compound	system	theory	remark	result
β-Si3N4(0001) with F and NH coverages of 6.0 and 6.0 nm⁻²	one impact of a neutral 50 eV Ar atom, 0° off-normal, 0 K slab, initial line of flight 0.15 Å from H (0.7 Å above z = 0) and 0.52 Å from N (0.2 Å below), depth z positive into the slab from the outermost host atom	r²SCAN molecular dynamics	one trajectory, not a mean	r(projectile–nearest atom) at t = 24.1 fs 1.68 Å; r(projectile–nearest atom) at t = 31.7 fs 1.96 Å; r(projectile–nearest atom) at t = 76.2 fs 2.58 Å; r(projectile–nearest atom) at t = 139 fs 2.30 Å; r(projectile–nearest atom) at t = 185.4 fs 2.98 Å; r(projectile–nearest atom) at t = 212.6 fs 3.52 Å
hydroxylated α-cristobalite SiO2(101) surface (4.9 ≡Si–OH per nm²) with HCl added at 2.5 per nm²	one impact of a neutral 25 eV Ar atom, incident along the normal, on a line that passes 1.64 Å from O 0.3 Å below the top and 1.97 Å from H at the top, slab at 0 K, depths below the host's highest atom, negative above it	r²SCAN molecular dynamics	one trajectory, not a mean	r(projectile–nearest atom) at t = 427.7 fs 3.21 Å
F/W(110) with 14.2 F per nm² added to the bare surface	one impact of a neutral 25 eV Ar atom, incidence 0° from the normal, target 0.1 Å from the outermost atom, F, straight path 0.08 Å from F elevated 1.6 Å above the top and 1.37 Å from W at the top, T_slab = 0 K, depth counted down from the host's highest atom, negative above	r²SCAN molecular dynamics	one trajectory, not a mean	r(projectile–nearest atom) at t = 79.3 fs 2.61 Å; r(projectile–nearest atom) at t = 106.2 fs 2.83 Å; r(projectile–nearest atom) at t = 132.3 fs 2.95 Å; r(projectile–nearest atom) at t = 158.2 fs 3.29 Å